DFT results

Crystal & Symmetry & System & Method & Result \\
\hline
B$_{2}$Cu$_{5}$Pd$_{5}$ & F-43m & neutral missing Pd atom (v$_{\mathrm{Pd}}$) (14-fold site), supercell of 24 atoms & r2SCAN & DOS near E$_{F}$ (about ±0.4 eV) 0.308 states/eV per atom \\
Ca3Ag2Zn2P4 & P-3m1 & Na substituting for Ca (next to 3 Ag, 6 P and 3 Zn), 1 in 9 & r2SCAN & a-axis lattice constant 4.185 Å; lattice constant c 14.66 Å; doped-site bond distance d$_{avg}$, averaged over the 12 nearest neighbours 3.164 Å; volume change per atom -0.264 % \\
1T-tantalum disulfide & - & Pb-on-Ta substitution (Pb$_{\mathrm{Ta}}$), 1 of 18 replaced & r²SCAN+D3(BJ) & a-axis lattice constant 3.411 Å; lattice constant c 5.875 Å; doped-site bond distance d$_{avg}$, averaged over the 6 nearest neighbours 2.649 Å; volume change per atom 1.969 % \\
Pt$_{2}$Sc$_{3}$ & P-3m1 & (10-10)-oriented surface, 11.8 Å thick film & r2SCAN & E$_{vac}$ − E$_{F}$ 3.78 eV \\
Mg6YTi & P4/mmm & neutral Ti vacancy, 32-atom cell & SOGGA & DOS near E$_{F}$ (about ±0.4 eV) 0.908 states/eV per atom; spin polarization P close to the Fermi level 3.16 %; total spin magnetic moment of the cell 2.493 μB; maximum site-projected spin moment 1.152 μB \\
O$_{6}$SeW & R-3 & - & mBJ & conduction-band effective mass 0.71 m_e \\
OZr$_{2}$ & P4$_{2}$/mnm & (001)-oriented surface, 6.5 Å thick film & vdW-DF3-opt2 & calculated band-gap energy 0.00 eV \\
AgBaF$_{5}$ & P-1 & (010)-oriented surface, 13.5 Å thick film & HISS & electron affinity χ 6.27 eV \\